{"compound": "BaSe4SiSn", "space_group": "P21/m", "method": "r2SCAN+rVV10", "distance to the next valence band [eV]": 0.00}
{"compound": "Al4Mn2Sc5", "space_group": "Pbam", "method": "DFT-r2SCAN", "volume [Å³ per atom]": 18.9}